Simulation summary

Al2B2P3N (P3m1) was studied in r²SCAN, where its enthalpy of formation equals -0.56 eV/atom.

RbMgAuTe2 (I-4m2) was studied in PBEsol, where its volumetric mass density equals 6.215 g/cm3, its mean distance to the closest neighbouring atom equals 3.016 Å, its length of lattice vector a equals 4.424 Å, its c-axis length equals 15.35 Å and its mean Au-site bond distance (CN = 8) equals 2.980 Å.

Within PBEsol, YAgCd (C2/m) (on the lattice of YAgAl) is found to have a near-Fermi-level density of states (DOS, window half-width ≈ 0.2 eV) of 0.764 states/eV per atom.

Within WC, NiPd3 (Cmmm) (on the lattice of PtPd3) is found to have a near-Fermi-level density of states (DOS, window half-width ≈ 0.2 eV) of 1.805 states/eV per atom, an average Fermi velocity of 2.391 10⁵ m/s, a spin polarisation in the vicinity of the Fermi level of -58.63 % and a largest on-site spin moment of 0.941 μ_B.

MoPO5 (C2/c) (at 4 GPa) was studied in MS-PBEl, where its largest on-site spin moment equals 0.941 μ_B.

Cs6H4ClF (C2/m) was studied in PBEsol, where its computed lowest direct bandgap equals 2.739 eV.

cubic Hf3N4 (-1.2% uniaxial strain along [111]) was studied in PBEsol, where its electron effective mass equals 0.35 mₑ.

CaRuFeGe2 (I-4m2) was studied in MS-B86bl, where its enthalpy of formation equals -0.42 eV/atom.

Within TM, C3H9ClSn (P21/m) (at 1 GPa) (remark: doubtful) is found to have a mh* (harmonic average over directions) of 2.852 mₑ.

Within r²SCAN, NiCo4Ge2 (R-3m) (-0.75% biaxial strain in the (0001) plane) is found to have a net magnetization of 0.39 μB/atom.

Within TM, In5AlNAs5 (Cm) (remark: doubtful: it includes the strain energy of another functional's geometry) is found to have an enthalpy of formation of -0.13 eV/atom.

LaAlRu2O6 (R3) (on the lattice of LaScRu2O6) was studied in HSE03, where its net magnetization equals 0.20 μB/atom.

KBiF6 (R-3) was studied in BLYP+U, where its computed VBM–CBM gap equals 2.49 eV.

Within LDA, Mo15Co (Pm-3m) (+1.5% uniaxial strain along [111]) is found to have a computed VBM–CBM gap of 0.00 eV.

Within GW (G0W0@r2SCAN), InAl7As7Bi (Cm) is found to have a computed lowest direct bandgap of 1.445 eV.

Within MACE-MPA-0+D3(BJ) (machine-learned potential), LaSnTe3 (P-31m) is found to have an incompressibility of 26 GPa.